Within r2SCAN, interstitial He in LuV6S8 (P2/c) is found to have an interstitial helium binding energy of -0.43 eV, a partial atomic volume of a single added He atom of 3.9 Å³ and a change in total magnetic moment of the cell on adding one He atom of 1.01 Bohr magnetons.
The He interstitial (He_i) in Si5O4N4 (#31) was studied in r2SCAN, where its interstitial helium binding energy equals -0.06 eV, its partial atomic volume of a single added He atom equals 0.4 Å³ and its change in total magnetic moment of the cell on adding one He atom equals 0.00 Bohr magnetons.
The He interstitial (He_i) in PaLuO4 (#12) was studied in SCAN (remark: in a cell of 24 atoms), where its interstitial helium binding energy equals -0.92 eV and its partial atomic volume of a single added He atom equals 1.9 Å³.
Within r2SCAN, the He interstitial (He_i) in GaNbSc2C2 (#194) is found to have an interstitial helium binding energy of -1.04 eV, a partial atomic volume of a single added He atom of 5.8 Å³ and a change in total magnetic moment of the cell on adding one He atom of 0.00 Bohr magnetons.
Interstitial He in NaZrTi4NbSi10As2 (Amm2) was studied in PBEsol (remark: with one Na atom pushed out of its site), where its interstitial helium binding energy equals -0.44 eV and its partial atomic volume of a single added He atom equals 4.2 Å³.
Within r2SCAN, interstitial He in ZrPdAs (Pmmn) is found to have an interstitial helium binding energy of -2.57 eV, a partial atomic volume of a single added He atom of 7.3 Å³ and a change in total magnetic moment of the cell on adding one He atom of 0.00 Bohr magnetons.
Within r2SCAN, the He interstitial (He_i) in Sn4Pt2Ir5Ta6Sb3 (#5) (remark: in a cell of 20 atoms) is found to have an interstitial helium binding energy of -0.64 eV and a partial atomic volume of a single added He atom of 2.0 Å³.
Within r2SCAN, the He interstitial (He_i) in anatase-type ZrO2 (#141) is found to have an interstitial helium binding energy of -0.76 eV, a partial atomic volume of a single added He atom of 1.2 Å³ and a change in total magnetic moment of the cell on adding one He atom of 0.00 Bohr magnetons.
The He interstitial (He_i) in TaNaN2 (#33) was studied in r2SCAN, where its interstitial helium binding energy equals -0.65 eV, its partial atomic volume of a single added He atom equals 4.9 Å³ and its change in total magnetic moment of the cell on adding one He atom equals 0.00 Bohr magnetons.
The He interstitial (He_i) in Sc5CN4 (#87) was studied in r2SCAN, where its interstitial helium binding energy equals -3.19 eV, its partial atomic volume of a single added He atom equals 5.1 Å³ and its change in total magnetic moment of the cell on adding one He atom equals 0.83 Bohr magnetons.
Interstitial He in Zr4Ta4N11 (P-1) was studied in r2SCAN (remark: in a cell of 19 atoms), where its interstitial helium binding energy equals -0.24 eV and its partial atomic volume of a single added He atom equals 1.5 Å³.
The He interstitial (He_i) in GeNb2O7 (#5) was studied in r2SCAN, where its interstitial helium binding energy equals -0.88 eV, its partial atomic volume of a single added He atom equals 5.3 Å³ and its change in total magnetic moment of the cell on adding one He atom equals 0.00 Bohr magnetons.